BaRu2O8 [C2/m] by DFT (r2SCAN) => shear modulus G 12 GPa, elastic modulus 31 GPa